Crystal; Symmetry; Theory; Remark; Result
PrNi₂Sn₂; I4/mmm; DFT-r2SCAN; -; "reflectivity (450 nm) 38 %; reflectivity (550 nm) 40 %; reflectivity (633 nm) 34 %; reflectivity (650 nm) 33 %"
Fe₅Ga₃Ge₂; Cmcm; DFT-r2SCAN; -; "iron 3d density of states at the Fermi energy per eV per iron atom 0.49; gallium 4s density of states at the Fermi energy per eV per gallium atom 0.027; gallium 4p density of states at the Fermi energy per eV per gallium atom 0.16; germanium 4s density of states at the Fermi energy per eV per germanium atom 0.024; germanium 4p density of states at the Fermi energy per eV per germanium atom 0.18"
AgNi2AuO4; P-6m2; r²SCAN+U; -; "reflectance dip wavelength 520 nm; dip reflectance 15 %"
Ni₂Pt; Cmcm; DFT-r2SCAN; -; calculated band-gap energy (incl. SOC) 0.00 eV
nickel ultraphosphate; P1̄; r²SCAN+U; -; B0 40 GPa
Cu3Si; Pmmn; DFT-r2SCAN; metallic, and in good metals electrons carry most of the heat; "electronic part of the thermal conductivity at 300 K derived from the electrical resistivity via the W–F law 120 W/(m·K); K/G 2.47; speed of longitudinal sound waves 5.68 km s⁻¹; transverse wave speed cT 2.91 km s⁻¹; average sound velocity 3.26 km s⁻¹; characteristic Debye temperature Θ 429 K; κL,min 1.2 W/(m·K)"
Ca₂Au₃Al₅; Cmc2₁; DFT-r2SCAN; -; DOS(EF) (with SOC) 0.35 per eV per atom
TaNb₆Ru; I4/mmm; DFT-r2SCAN; -; "interband imaginary permittivity ε″ at 3 eV 18; interband imaginary permittivity ε″ at 5 eV 18"
MgRhAl₂; Cmcm; DFT-r2SCAN; -; "Rh 4d electron count per atom (filled states) 8.7; band center ε_4d − EF of occupied Rh states -2.96 eV; Al 3p electron count per atom (filled states) 2.4; band center ε_3p − EF of occupied Al states -3.39 eV"
La₂CuGa₁₀; I4/mmm; DFT-r2SCAN; -; ρλ product along the least favorable axis 87.9 ×10⁻¹⁶ Ω m²
BaIrIn4; Pmma; DFT-r2SCAN; -; "Drude plasma energy ħΩ_p 3.34 eV; rms band velocity at the Fermi level 6.26 ×10⁵ m/s; λ × ρ0 28.9 ×10⁻¹⁶ Ω m²; minimum unscreened plasma frequency 2.79 eV; maximum plasma frequency 4.00 eV; ρλ product along the best axis 20.8 ×10⁻¹⁶ Ω m²"
CuBSeS; I2₁2₁2₁; DFT-r2SCAN; -; "K/G 1.82; speed of longitudinal sound waves 6.13 km s⁻¹; transverse wave speed cT 3.45 km s⁻¹; average sound velocity 3.84 km s⁻¹; characteristic Debye temperature Θ 460 K; κL,min 1.2 W/(m·K)"